Simulation summary

Task: estimate the rev-vdW-DF2 result for a neutral Pd-on-Rh antisite in LaRhPdGa2 [P4/nmm] (30-atom cell, from the pure elements) (remark: doubtful: it includes the strain energy of another functional's geometry).
Answer: ΔEf 0.08 eV

Q: What does r2SCAN meta-GGA give for a neutral Pd-site vacancy (VPd) in Co1 Pd2 Sc4 Zn1 [R-3m, No. 166] (32-atom cell, from the pure elements)?
A: The ΔEf is 2.21 eV.

Task: estimate the r2SCAN+D3(BJ)-ATM result for a neutral As-site vacancy (VAs) in As1 La2 Te1 [R-3m, No. 166] (28-atom cell, from the pure elements).
Answer: ΔEf 4.66 eV

Task: estimate the SOGGA result for a neutral In vacancy in Ni9InSn2 [P4/mmm] (48-atom cell, from the pure elements) (remark: doubtful: it includes the strain energy of another functional's geometry).
Answer: ΔEf 3.54 eV